First-principles data

crystal	case	functional	remark	¹⁷O C_Q [MHz]
amorphous indium zinc oxide with an atomic In:Zn ratio of 2:1	O atom (bonded to 4 In; 3.89 Å from the defect) at an O vacancy holding two H (charge +2; as one H on metal and a hydroxyl; the missing O was bonded to 2 In and 2 Zn; nearest metals Zn at 2.2 Å, In at 2.2 Å, Zn at 2.3 Å, In at 2.6 Å and In at 2.9 Å)	HSE06 on r2SCAN geometries	such values missed their lab check; a learned potential made the glass; includes a lasting rearrangement of the glass; the sign means little, as η is near 1	1.26